Computed values

We ran MS-PBEl on orthorhombic KTlSeS (space group No. 46) (uniaxial ε_[010] = +2.25%, ε⊥ = 0) and found that its strain energy Es is 1.094 meV/atom and its uniaxial tensile stress (negative in compression) is 0.573 GPa.

We ran PET-OMat-S (machine-learned potential) on Sc2Ni2Te (space group P-6m2) (remark: without LO-TO splitting) and found that its top zone-centre optical mode is 284 cm⁻¹.

We ran r²SCAN+D3(BJ) on monoclinic TaWSe3S (space group No. 6) ((001) in-plane biaxial strain of -0.75%) and found that its minimum optical phonon frequency ω_min at the Γ point (imaginary modes negative) is 59.57 cm⁻¹.

We ran PBEsol on tetragonal Ca2AgInTe4 (space group No. 121) and found that its atomic volume is 38 A^3/atom.

When trigonal Ti4Si2CN (space group No. 164) is calculated with optB86b-vdW, the atomic volume is 13 A^3/atom.

We ran SOGGA11 on rhombohedral Pb3MgSe4 (space group No. 166) and found that its E_form is -0.7 eV atom⁻¹.

When Ca3Sn2PbSe6 (space group C2/m) is calculated with r2SCAN, the mean interatomic distance between lead and its 6 nearest neighbouring atoms is 3.037 angstrom and the mean interatomic distance between tin and its 6 nearest neighbouring atoms is 2.993 angstrom.

We ran DD-RSH-CAM on K2NiF4-type Ba2ZrO4 (+2% [100] uniaxial strain) and found that its calculated direct gap Eg,dir is 5.972 eV.

We ran r2SCAN on In4P3Sb (space group R3m) and found that its E_form is -0.3 eV atom⁻¹.

We ran PBEsol on rhombohedral Ca2PdZn3 (space group No. 166) and found that its resistivity ρ at 300 K is 15 μΩ-cm.

We ran N12 on tetragonal LaPdIrGe2 (space group No. 119) (keeping the LaCoIrGe2 lattice) and found that its electronic density of states near the Fermi level (within about 0.2 eV) is 0.697 states/eV per atom.

When orthorhombic ordered Mg0.5Zn0.5O (space group No. 59) ((100) in-plane biaxial strain of +0.75%) is calculated with r2SCAN, the strain energy Es is 1.159 meV/atom and the ⟨σ∥⟩ (tension positive) is 2.667 GPa.